DFT results

## NaLa2NbO6 (P21/c)
HSE06 results
net spin moment: 0.00 μ_B/atom